{"formula": "hexagonal LiO", "sg": "P63/mmc", "case": "started as P63/mmc", "xc": "SevenNet-l3i5 (machine-learned potential)", "formation energy [eV per atom]": -1.4, "lab value": "formation enthalpy = -636 kJ/mol for Li2O2, or -1.65 eV/atom (298 K)"}
{"formula": "Hf4BP3", "sg": "Pm-3m", "xc": "vdW-DF3-opt1", "V/N [Å3/atom]": 17}
{"formula": "La5YSe4", "sg": "No. 87", "xc": "r2SCAN", "DOS near EF (about ±0.2 eV) [states/eV per atom]": 0.893}
{"formula": "D019 Ti3In", "case": "+1% uniaxial strain along [1-100], other dimensions held", "xc": "AM05", "DOS near EF (about ±0.2 eV) [states/eV per atom]": 1.001}
{"formula": "UNiCu4", "sg": "F-43m", "xc": "MACE-MPA-0 (machine-learned potential)", "remark": "without LO-TO splitting", "highest-frequency Γ mode without LO–TO splitting [cm^-1]": 310}
{"formula": "CaNiO", "sg": "P42/mmc", "xc": "r2SCAN", "Voigt–Reuss–Hill shear modulus [GPa]": 53.17, "Young's modulus (Voigt–Reuss–Hill average) [GPa]": 136.6, "elastic stiffness constant C11 [GPa]": 285.5, "elastic stiffness constant C12 [GPa]": 58.67, "elastic stiffness constant C13 [GPa]": 45.35, "elastic stiffness constant C33 [GPa]": 137.9}
{"formula": "NiCo6In", "sg": "No. 123", "xc": "PBEsol", "V/N [Å3/atom]": 11}
{"formula": "Ti2Ta2Cr2C3", "sg": "No. 12", "case": "on the lattice of Ti2Ta2Nb2C3", "xc": "PBEsol", "DOS near EF (about ±0.2 eV) [states/eV per atom]": 0.590}
{"formula": "HfSn2SSe5", "sg": "P3m1", "xc": "rev-vdW-DF2", "me* [m_0]": 0.39}
{"formula": "AuIF6", "sg": "Immm", "xc": "vdW-DF3-opt2", "formation energy [eV per atom]": -1.2}
{"formula": "Na4Y2ScInS8", "sg": "No. 12", "case": "+2% biaxial strain in the (100) plane", "xc": "r2SCAN", "V/N [Å3/atom]": 22}
{"formula": "LuNb2Al4", "sg": "No. 139", "xc": "OFR2", "remark": "doubtful: it includes the strain energy of another functional's geometry", "formation energy [eV per atom]": -0.4}